Task: estimate the PBE+D3(BJ) result for hexagonal Ga2NP in P-6m2, No. 187.
Answer: cell volume per atom 17.3 Å³ per atom